DFT results

decomposition of surface-bound CHC(O)CH2O to surface-bound CH2C(CH)O and oxygen adatom on Cu(111) by harmonic transition-state theory on RPBE//rev-vdW-DF2 → log10 of the forward rate constant in s⁻¹ (200 °C) 2.2, log10 of the forward rate constant in s⁻¹ (300 °C) 4.2, log10 of the forward rate constant in s⁻¹ (400 °C) 5.6, log10 of the backward rate constant in s⁻¹ (300 °C, per site at unit coverages) 8.8
monoclinic gallium(III) oxide, (C_O + H_i) complex, charge +1, on the O site with 3 Ga at 1.84 to 1.94 Å, atom: Ga with 5 O at 1.95 to 2.23 Å and 1 C at 1.98 Å, 2.0 Å from the defect by PBEsol ΔSCF on r²SCAN geometries (remark: such values missed their lab check, which had only other elements) → core-level Ga 2p binding-energy shift (relative to the same site in the perfect crystal) -0.15 eV, core-level Ga 2p binding-energy shift (relative to the mean over Ga's sites in the perfect crystal) -0.22 eV
Ru(0001) (clean surface), reaction Ru(chd)(CO)3 → Ru(chd)(CO)2* + CO* (Ru(chd)(CO)3 = tricarbonyl(1,3-cyclohexadiene)ruthenium) at a full inhibitor layer of bis(dimethylamino)dimethylsilane (bound by SiMe2(NMe2)2 → SiC6H17N2* + ½ H2; 1.9 per nm²), less one molecule per cell,, cell footprint 1.57 nm² by r²SCAN+rVV10 (remark: an unconfirmed saddle) → reacting Ru-C distance at the transition state (shorter of two) 2.08 Å, reacting Ru-C distance at the transition state (longer of two) 2.45 Å
Cl solute diffusion in the bcc W lattice by PBEsol (remark: the same calculation in r2SCAN missed its lab check) → energy of the substitutional Cl above the most stable state of Cl there 0.00 eV, energy of the pair of substitutional Cl and a vacancy on W sites above the most stable state of Cl there 1.97 eV, energy of the Cl interstitial or interstitialcy above the most stable state of Cl there 3.94 eV
bare Au(111), ordered monolayer of the phosphonic acid C8H19O3P (R-PO(OH)2 → RPO3H* + ½ H2, R = octyl) by BEEF-vdW on rev-vdW-DF2 geometries (remark: not checked against measurements; without the herringbone reconstruction; a small difference, which magnifies errors) → reaction energy per added molecule (on going from 3.43 to 3.92 per nm², negative if favourable) -0.1 eV, reaction energy per added molecule (on going from 3.92 to 4.58 per nm², negative if favourable) -0.4 eV
amorphous oxide with a metal composition of In:Ga:Zn = 4:1:1, O atom (of a hydroxyl; neighbours In at 2.13 Å (which has 5 O), In at 2.25 Å (6 O), In at 2.53 Å (6 O); H at 0.978 Å; 0.98 Å from the defect) at interstitial H (charge +1; as a hydroxyl; nearest metals In at 2.4 Å, In at 2.6 Å, In at 2.7 Å, Zn at 2.7 Å and In at 3.1 Å) by HSE06 ΔSCF on r²SCAN geometries (remark: a learned potential made the glass; without the cell's charged background, about 0.2 eV higher per unit of positive charge) → core-level O 1s binding-energy shift (relative to its element's mean in the defect-free film) 1.67 eV
the aqueous equilibrium [Sb(OH)3] + Cl⁻ + H⁺ ⇌ [SbCl(OH)2] + H2O by ωB97M-V/SMD//B3LYP-D4 with 12 explicit outer waters plus a DLPNO-CCSD(T) correction found without them (remark: not checked against measurements, and ωB97M-V/SMD's mean absolute error on binding constants is 1.8 log units) → log10 of the equilibrium constant at 25 °C 0.4
reaction Ir(CH2CHCHCH2)(Cp)* + H* → Ir(CH2CHCHCH2)* + CpH* on Ir(211) by rev-vdW-DF2 (remark: this method missed its lab check; the barrier may be far too high, as the path may not begin at the reactant's lowest pose; DFT didn't follow the whole path) → activation barrier from the separately adsorbed reactants 2.40 eV
bare TiN(100) surface, MoOCl4 adsorbed on a full inhibitor layer of aniline (bound by aniline → C6H6N* + ½ H2; 4.5 per nm²), less one molecule per cell,, cell footprint 1.78 nm² by r²SCAN+rVV10 (remark: not checked against measurements) → molecular adsorption energy (negative if bound) -4.21 eV
the aqueous cleavage of the Si-H bond of Si(SiH3)3-H (a cluster model of silicon) by F⁻, 3 further explicit waters, etchant at 1 mol/L, direct path with no adduct by B3LYP-D4/C-PCM (remark: this method missed its lab check) → Gibbs energy rise at 25 °C (between the two points that set ωB97M-V's barrier) 142.5 kJ/mol
unsupported 6-cation-layer (001) slab cleaved from ferroelectric o-HfO2 (Pca21), polar axis c, 1×2 cell, with 2 × (OH⁻ added on the positive face and H⁺ added on the negative face), doped with 1 Al for Hf and 1 F for O per 52 Å² cell, dopants in the middle layers by LDA on r²SCAN+rVV10 geometries (remark: not checked against measurements; sensitive to the arrangement of H; its sign can depend on which middle layer the dopants took) → change on doping in the vacuum-level step (polarization's positive face minus polarization's negative face) 0.03 eV
the reaction MoO2(HCl)(NH2)* → MoO2(NH2)* + HCl* on Mo/N-terminated β-Mo2N(001) by r²SCAN+rVV10//rev-vdW-DF2 (remark: this method puts whole depositions too far uphill; a bond is so stretched that an adsorbate may be little more than its pieces) → reaction energy (each species adsorbed separately) -0.12 eV
amorphous InGaZnO4 with a low mass density of 5.53 g cm⁻³, O atom (bonded to 1 Ga and 3 Zn; 2.91 Å from the defect) at interstitial H (charge +1; as a hydroxyl; nearest metals Ga at 2.4 Å, Ga at 2.6 Å, Zn at 2.6 Å, Zn at 2.9 Å and Ga at 3.0 Å) by LAK on r²SCAN geometries (remark: such values missed their lab check; a learned potential made the glass) → quadrupole coupling C_Q of ¹⁷O -3.67 MHz
AlN (space group P63mc), Ti on Al's site at the prismatic stacking fault on (11-20), with a shift of 1/2[1-101], charge +1 by HSE06 on r²SCAN geometries (remark: not checked against measurements) → segregation energy (on the site nearest the fault plane, negative if bound) -0.060 eV
gas-phase reaction LaCl3(CO) → LaCl3 + CO by PBE0-D3(BJ) (remark: not checked against measurements) → bond dissociation enthalpy at 298 K 44.5 kJ/mol, reaction entropy at 298 K and 1 bar 132 J/(mol K)
AlIr (space group Pm-3m), hydrogen diffusing interstitially by PBEsol on rescaled r²SCAN geometries (remark: not checked against measurements; the real crystal is probably full of vacancies, unlike this ideal one) → migration barrier for diffusion in three dimensions (without zero-point energy) 0.61 eV, migration barrier for diffusion in three dimensions (with zero-point energy from r2SCAN) 0.62 eV
TaN(001)/a-SiO2/TaN(001) MIM structure with 4.0 added oxygen atoms per nm², O atom (bonded to 2 Si at 1.64 to 1.66 Å with an angle of 134°; 5.3 Å into the amorphous SiO2 from the electrode's outer plane) in a stack by LAK ΔSCF on r²SCAN geometries (remark: atoms' shifts narrowly missed their lab check; one small model of the interface; the shift's zero is unsure by a few tenths of an eV) → core-level O 1s binding-energy shift (relative to the mean line 3 to 5.5 Å from the metal in the amorphous SiO2) -0.02 eV
diffusion of the Cu vacancy along the coincidence interface of Al-terminated θ-CuAl2(001) with O-terminated α-quartz SiO2(0001), matched at 3:5 surface cells, rotated by 15°, SiO2 strained by 3.5% and -0.4% by r²SCAN (remark: this method missed its lab check; an idealized interface) → migration barrier (along [010]) 2.04 eV, migration barrier (along [-100]) 2.04 eV, migration barrier in the easiest direction minus the bulk's 1.21 eV, migration barrier in the easiest direction minus the bulk's, plus the segregation energy 0.22 eV
dissociative attachment process e + ZnClI → I⁻ + ZnCl in the gas phase by CCSD(T)//ωB97X-D3(BJ) (remark: not checked against measurements) → thermochemical threshold energy at 0 K 0.36 eV
gas-phase reaction Mo(MeCp)(CO)(NO) + cyclo[NHSiH2NHSiH2] → MoH(cyclo[NSiH2NHSiH2])(MeCp)(CO)(NO), second reactant: a molecular model of a silazane ring of two Si; surface modeled: silicon nitride by transition-state theory with Eckart tunneling on PBE0-D3(BJ)//ωB97X-D3(BJ) (remark: not checked against measurements; a structure keeps a stray imaginary mode; overstated, as the saddle lies below the reactants; the pair may be trapped as a complex) → log10 of the rate constant in cm³ molecule⁻¹ s⁻¹ (100 °C, high-pressure limit) -10.9, log10 of the rate constant in cm³ molecule⁻¹ s⁻¹ (200 °C, high-pressure limit) -11.8, log10 of the rate constant in cm³ molecule⁻¹ s⁻¹ (300 °C, high-pressure limit) -12.4, log10 of the rate constant in cm³ molecule⁻¹ s⁻¹ (400 °C, high-pressure limit) -12.7
first saddle point on the reaction path for Si–N bond rupture by H3PO4 in water-solvated Si(NH2)3-NHCH3 (cluster model for SiCN), 3 further explicit waters, etchant at 1 mol/L, associative path; at this point: Si-O forms and H transfer by ωB97M-V/SMD//B3LYP-D4 → Si-N Wiberg bond order (bond to the leaving group) 0.52, intrinsic atomic orbital charge on the central Si 1.75 e, intrinsic atomic orbital charge on the leaving N -0.63 e, Si-O Wiberg bond order (forming bond) 0.10
alpha-Al2O3 (space group R-3c), interstitial H next to interstitial H, charge +2 by r²SCAN → Bader charge of Al (one atom 1.5 Å from the defect's centre) 2.49 e, Bader charge of O (one atom 1.5 Å from the defect's centre) -1.66 e, Bader charge of O (one atom 1.9 Å from the defect's centre) -1.66 e, Bader charge of O (one atom 2.0 Å from the defect's centre) -1.56 e, Bader charge of O (one atom 2.1 Å from the defect's centre, the lower in value of 2 sorts there) -1.67 e, Bader charge of O (one atom 2.1 Å from the defect's centre, the higher in value of 2 sorts there) -1.55 e
reactant complex of the gas-phase oxidative addition Rh(acac)(CO) + CH3CH2I → Rh(C2H5)(acac)I(CO), singlet; acac: acetylacetonate by ωB97X-D3(BJ) → entropy at 298 K and 1 bar relative to the separated reactants -169.8 J/(mol K), total Hirshfeld charge on the first reactant's atoms -0.22 e
gas-phase dissociation SiEt2Cl → SiEt2 + Cl by B2GP-PLYP-D3(BJ)//ωB97X-D3(BJ) (remark: not checked against measurements) → bond dissociation energy at 0 K 3.84 eV
gas-phase ion-pair formation e⁻ + Ru(dmbd)(CO)2 → Ru(CO)2⁻ + dmbd⁺ + e⁻, dmbd: 2,3-dimethylbutadiene by B2GP-PLYP-D3(BJ)//ωB97X-D3(BJ) (remark: not checked against measurements) → thermochemical threshold energy at 0 K 9.99 eV
α-cristobalite SiO2(101) with 4.9 Si-CH3 per nm², etch step (*O)3Si(CH3) + H2O(g) → (*O)2Si(CH3)(OH) + *OH (H2O breaking the Si-O back bond), computational cell spanning 1.63 nm² in the surface plane by transition-state theory on RPBE//r²SCAN+rVV10 (remark: r2SCAN+rVV10 missed its lab check on barriers; a lower path may exist) → log10 of the rate of crossing the barrier in s⁻¹ (from the gas at 1 Torr, per free site, 25 °C) -31.7, log10 of the rate of crossing the barrier in s⁻¹ (from the gas at 1 Torr, per free site, 250 °C) -17.4, log10 of the rate of crossing the barrier in s⁻¹ (from the gas at 1 Torr, per free site, 600 °C) -9.6
gas-phase dissociative electron attachment e⁻ + GeMe(OH)3 → GeMe(OH)2 + OH⁻ by CCSD(T)//ωB97X-D3(BJ) (remark: not checked against measurements) → thermochemical threshold energy at 0 K 2.90 eV
otherwise clean Si(001)-2×1, band of the Ge-Cl stretch of Cl bonded to Ge (one mode per cell) at the reacting site before the step H* + Cl* → HCl(g) (at the two atoms of one dimer (Si-H and Ge-Cl)), 2.4 nm² cell by rev-vdW-DF2 → harmonic wavenumber 362 cm-1
the reaction CHCHC(CHC)CHC* → CCHC(CHC)CHC* + H* on Ni(111) by rev-vdW-DF2 → C-H distance in the transition state (breaking bond) 1.72 Å, magnitude of the transition state's imaginary frequency (rigid slab) 774 cm-1, net Bader charge on the adsorbate in the transition state -1.34 e, zero-point correction to the forward barrier -0.12 eV
tetragonal HfO2:Sn (P42/nmc, Sn at 18.8% of cations), zero external stress, random alloy modelled by one Hf26Sn6O64 SQS by LDA (remark: the same calculation in r2SCAN+rVV10 missed its lab check; the tetragonal cell is distorted, and is tetragonal only on average) → energy relative to the polar Pca21 phase 51.6 meV per formula unit
reaction Rh(cod)(Cp)* + O* → Rh(cyclo[CH2CH2CHCHCH2CHCHCH])(Cp)* + OH* on Rh(211), cod: 1,5-cyclooctadiene by optB88-vdW//rev-vdW-DF2 (remark: the same calculation in rev-vdW-DF2 missed its lab check) → activation barrier from the separately adsorbed reactants 1.31 eV
threefold-coordinated Ga atom with one dangling bond and three N neighbours, near the interface between SiO2 and the polar faces of GaN, 0.7 Å into the GaN from interface 1, the Ga face, (0001), of GaN against SiO2, total charge 0, reaction: Ga• + H2O → Ga-OH + H by LC-ωPBE (remark: one path at one site in one model; the dangling bond's spin starts on another atom; the released atom ends up bonded, not free; more than one step, with one saddle converged; not checked against measurements) → forward barrier 1.93 eV